First-principles data

## Sc2SiGeO7 in Cm, -2.25% biaxial strain in the (001) plane, other dimensions held
PET-OMat-S (machine-learned potential) results
strain energy per atom: 12.18 meV/atom
average in-plane stress (tensile positive): -7.257 GPa

## wurtzite GaAs in P63mc, -0.5% biaxial strain in the (11-20) plane
DFT-r2SCAN results
remark: doubtful: two programs disagree under PBEsol
average lattice thermal conductivity at 300 K: 39.98 W/mK
c-axis κ_lat at 300 K: 40.34 W/mK
mean phonon thermal conductivity κ_ph at 300 K, excluding phonon-isotope scattering: 40.90 W/mK
lab value: unstrained GaAs (F-43m): thermal conductivity 0.46 W/(cm K) (300 K), thermal conductivity 0.46 W/(cm K) (high resistivity)

## Sr2AlNbO6 in I4/m
BEEF-vdW results
remark: doubtful
cell volume per atom: 12.2 A^3/atom

## BSi₂As in No. 122, -0.75% (001) biaxial strain
r2SCAN+rVV10 results
computed lowest direct band-gap energy E_dir: 0.229 eV

## TiMo₃ in No. 71
DFT (LDA) results
D(E) averaged from about 0.4 eV below to about 0.4 eV above E_F: 0.701 states/eV per atom

## La2Al3Ga in Pmm2, on the lattice of La2Al3Si
DFT-r2SCAN results
electrical resistivity at 300 K: 40.0 μΩ·cm

## Nb8Te3S in I4mm
rVV10 results
cell volume per atom: 21.8 A^3/atom

## Ba₂IrO₄ in No. 139, +2.4% shear, axes [100] and [001]
PET-OMat-S (machine-learned potential) results
strain energy per atom: 1.248 meV/atom
shear stress τ: 1.085 GPa

## AgTeO in No. 1, -1% (001) biaxial strain
DFT-PBEsol results
cell volume per atom: 19.2 A^3/atom

## Mg₃RhGa₂ in No. 71, +2% strain along the [100] axis, no transverse cell relaxation
DFT-PBEsol results
D(E) averaged from about 0.2 eV below to about 0.2 eV above E_F: 0.463 states/eV per atom
strain energy per atom: 1.873 meV/atom
σ (uniaxial, tension positive): 1.693 GPa

## AgMgBi in F-43m, at 3 GPa
DFT-HSE06 results
cell volume per atom: 23.7 A^3/atom

## Hg5Se4Te in R3m, -1.2% uniaxial strain along [0001]
DFT-r2SCAN results
cell volume per atom: 30.6 A^3/atom

## GaB₃PAs₃ in No. 8
PET-OMat-S (machine-learned potential) results
B_0: 110 GPa

## CaCd₂As₂ in No. 164
DFT-PBEsol results
E_f: -0.59 eV/atom

## LaAuGa6 in P4/mmm
DFT-r2SCAN results
E_f: -0.47 eV/atom

## Rb₃CuI₂ in No. 71, +1.5% (001) biaxial strain
r2SCAN+D3(BJ)-ATM results
strain energy per atom: 1.213 meV/atom
average in-plane stress (tensile positive): 0.267 GPa